{"formula": "BaCuSiTe3", "sg": "Pc", "case": "temperature: 300", "xc": "Boltzmann equation in the hybrid HSE06", "HSE06-BTE ⟨κl⟩ at 300 K [W/m·K]": 0.29, "lowest principal lattice thermal conductivity (LTC) at 300 K from an HSE06 phonon BTE calculation [W/m·K]": 0.27, "κL,max/κL,min at 300 K (HSE06, BTE)": 1.16, "mean relative phonon linewidth at 300 K (BTE, HSE06) [%]": 7.10, "relative coherence contribution to the lattice thermal conductivity at 300 K (BTE, HSE06) [%]": 48.00}
{"formula": "Zr2MoO6", "sg": "P-1", "case": "temperature: 300", "xc": "Boltzmann equation in the hybrid HSE06", "remark": "without scattering by spins", "HSE06-BTE ⟨κl⟩ at 300 K [W/m·K]": 16.59, "lowest principal lattice thermal conductivity (LTC) at 300 K from an HSE06 phonon BTE calculation [W/m·K]": 11.85, "κL,max/κL,min at 300 K (HSE06, BTE)": 1.84}
{"formula": "Ga2GeO5", "sg": "Pnnm", "case": "temperature: 300", "xc": "Boltzmann equation in the hybrid HSE06", "HSE06-BTE ⟨κl⟩ at 300 K [W/m·K]": 4.30, "lowest principal lattice thermal conductivity (LTC) at 300 K from an HSE06 phonon BTE calculation [W/m·K]": 3.08, "κL,max/κL,min at 300 K (HSE06, BTE)": 1.72, "mean relative phonon linewidth at 300 K (BTE, HSE06) [%]": 2.99, "relative coherence contribution to the lattice thermal conductivity at 300 K (BTE, HSE06) [%]": 13.38}
{"formula": "YAlO3 perovskite", "case": "temperature: 300", "xc": "Boltzmann equation in the hybrid HSE06", "HSE06-BTE ⟨κl⟩ at 300 K [W/m·K]": 10.95, "lowest principal lattice thermal conductivity (LTC) at 300 K from an HSE06 phonon BTE calculation [W/m·K]": 9.56, "κL,max/κL,min at 300 K (HSE06, BTE)": 1.24, "mean relative phonon linewidth at 300 K (BTE, HSE06) [%]": 1.58, "relative coherence contribution to the lattice thermal conductivity at 300 K (BTE, HSE06) [%]": 5.56, "lab value": "thermal conductivity 11 W/(m K) (orthorhombic, single crystal, 300 K, undoped)"}
{"formula": "MgHgTe2", "sg": "R3m", "case": "temperature: 300", "xc": "Boltzmann equation in the hybrid HSE06", "HSE06-BTE ⟨κl⟩ at 300 K [W/m·K]": 2.49, "lowest principal lattice thermal conductivity (LTC) at 300 K from an HSE06 phonon BTE calculation [W/m·K]": 1.99, "κL,max/κL,min at 300 K (HSE06, BTE)": 1.37, "mean relative phonon linewidth at 300 K (BTE, HSE06) [%]": 4.00}
{"formula": "Cu2NiSiO5", "sg": "C2/m", "case": "temperature: 300", "xc": "Boltzmann equation in the hybrid HSE06", "remark": "without scattering by spins", "HSE06-BTE ⟨κl⟩ at 300 K [W/m·K]": 4.87, "lowest principal lattice thermal conductivity (LTC) at 300 K from an HSE06 phonon BTE calculation [W/m·K]": 3.19, "κL,max/κL,min at 300 K (HSE06, BTE)": 2.26}
{"formula": "YNbN2", "sg": "P63/mmc", "case": "temperature: 300", "xc": "Boltzmann equation in the hybrid HSE06", "HSE06-BTE ⟨κl⟩ at 300 K [W/m·K]": 94.56, "lowest principal lattice thermal conductivity (LTC) at 300 K from an HSE06 phonon BTE calculation [W/m·K]": 64.27, "κL,max/κL,min at 300 K (HSE06, BTE)": 1.71, "mean relative phonon linewidth at 300 K (BTE, HSE06) [%]": 0.26, "relative coherence contribution to the lattice thermal conductivity at 300 K (BTE, HSE06) [%]": 0.07}
{"formula": "VSbO5", "sg": "C2/c", "case": "temperature: 300", "xc": "Boltzmann equation in the hybrid HSE06", "HSE06-BTE ⟨κl⟩ at 300 K [W/m·K]": 4.26, "lowest principal lattice thermal conductivity (LTC) at 300 K from an HSE06 phonon BTE calculation [W/m·K]": 3.26, "κL,max/κL,min at 300 K (HSE06, BTE)": 1.65, "mean relative phonon linewidth at 300 K (BTE, HSE06) [%]": 2.56, "relative coherence contribution to the lattice thermal conductivity at 300 K (BTE, HSE06) [%]": 9.30}
{"formula": "wadsleyite (Mg2SiO4)", "sg": "Imma", "case": "temperature: 300", "xc": "Boltzmann equation in the hybrid HSE06", "HSE06-BTE ⟨κl⟩ at 300 K [W/m·K]": 18.14, "lowest principal lattice thermal conductivity (LTC) at 300 K from an HSE06 phonon BTE calculation [W/m·K]": 15.72, "κL,max/κL,min at 300 K (HSE06, BTE)": 1.41, "mean relative phonon linewidth at 300 K (BTE, HSE06) [%]": 0.87, "relative coherence contribution to the lattice thermal conductivity at 300 K (BTE, HSE06) [%]": 4.79, "lab value": "Mg2SiO4 (forsterite, Pnma): thermal conductivity 5.12 W/(m K)"}
{"formula": "NaAsTeO6", "sg": "P-31c", "case": "temperature: 300", "xc": "Boltzmann equation in the hybrid HSE06", "HSE06-BTE ⟨κl⟩ at 300 K [W/m·K]": 13.53, "lowest principal lattice thermal conductivity (LTC) at 300 K from an HSE06 phonon BTE calculation [W/m·K]": 1.28, "κL,max/κL,min at 300 K (HSE06, BTE)": 15.38, "mean relative phonon linewidth at 300 K (BTE, HSE06) [%]": 1.58, "relative coherence contribution to the lattice thermal conductivity at 300 K (BTE, HSE06) [%]": 1.82}
{"formula": "Cs2MnTe2", "sg": "Ibam", "case": "temperature: 300", "xc": "Boltzmann equation in the hybrid HSE06", "remark": "without scattering by spins", "HSE06-BTE ⟨κl⟩ at 300 K [W/m·K]": 0.54, "lowest principal lattice thermal conductivity (LTC) at 300 K from an HSE06 phonon BTE calculation [W/m·K]": 0.37, "κL,max/κL,min at 300 K (HSE06, BTE)": 2.30}
{"formula": "alpha-SnO", "case": "temperature: 300", "xc": "Boltzmann equation in the hybrid HSE06+D3", "remark": "without scattering by electrons", "HSE06-BTE ⟨κl⟩ at 300 K [W/m·K]": 9.46, "lowest principal lattice thermal conductivity (LTC) at 300 K from an HSE06 phonon BTE calculation [W/m·K]": 4.85, "κL,max/κL,min at 300 K (HSE06, BTE)": 2.43}
{"formula": "Ge2Te3", "sg": "P-1", "case": "temperature: 300, grain: 20", "xc": "Boltzmann equation in the hybrid HSE06+D3", "remark": "relaxed again to an a axis 10% shorter than its try's", "HSE06-BTE ⟨κl⟩ at 300 K [W/m·K]": 1.11, "lowest principal lattice thermal conductivity (LTC) at 300 K from an HSE06 phonon BTE calculation [W/m·K]": 0.74, "κL,max/κL,min at 300 K (HSE06, BTE)": 2.20, "mean relative phonon linewidth at 300 K (BTE, HSE06) [%]": 1.70, "relative coherence contribution to the lattice thermal conductivity at 300 K (BTE, HSE06) [%]": 7.26, "orientation-averaged phonon thermal conductivity at 300 K for a crystallite size of 20 nm, calculated with the HSE06 hybrid functional [W/m·K]": 0.659}
{"formula": "K2MnSe2", "sg": "Ibam", "case": "temperature: 300", "xc": "Boltzmann equation in the hybrid HSE06", "remark": "without scattering by spins", "HSE06-BTE ⟨κl⟩ at 300 K [W/m·K]": 0.987, "lowest principal lattice thermal conductivity (LTC) at 300 K from an HSE06 phonon BTE calculation [W/m·K]": 0.68, "κL,max/κL,min at 300 K (HSE06, BTE)": 1.99}
{"formula": "defect chalcopyrite MnGa2S4", "case": "temperature: 300", "xc": "Boltzmann equation in the hybrid HSE06", "remark": "without scattering by spins", "HSE06-BTE ⟨κl⟩ at 300 K [W/m·K]": 11.80, "lowest principal lattice thermal conductivity (LTC) at 300 K from an HSE06 phonon BTE calculation [W/m·K]": 10.30, "κL,max/κL,min at 300 K (HSE06, BTE)": 1.44}
{"formula": "GaGe2Sb", "sg": "I-42d", "case": "temperature: 300", "xc": "Boltzmann equation in the hybrid HSE06", "remark": "k-mesh untested", "HSE06-BTE ⟨κl⟩ at 300 K [W/m·K]": 22.16, "lowest principal lattice thermal conductivity (LTC) at 300 K from an HSE06 phonon BTE calculation [W/m·K]": 20.81, "κL,max/κL,min at 300 K (HSE06, BTE)": 1.10}